intermetallic U2Ni2Sn in P4/mbm | r²SCAN | bulk modulus B: 109 GPa
SnAs2Te4 in R-3m | r2SCAN+rVV10 | tin 5s occupation number per atom: 1.8 | occupied Sn 5s band centre relative to the VBM: -6.40 eV | tin 5p occupation number per atom: 2.0 | occupied Sn 5p band centre relative to the VBM: -4.19 eV | arsenic 4s occupation number per atom: 1.9 | occupied As 4s band centre relative to the VBM: -11.02 eV